First-principles data

Ba4Ca8AlPb3 (Cm) by DFT-HSE06 (remark: doubtful: it includes the strain energy of another functional's geometry) => mixing enthalpy with respect to Cmcm BaCa2Al and Cmcm BaCa2Pb 3.156 meV/atom